Calculations on a vertical InSe/WSe2 heterostructure of monolayers with r²SCAN+rVV10 with HSE06 band edges (remark: this method failed a lab check: barrier for holes) yield a hole barrier from the lower sheet into the upper of 1.19 eV.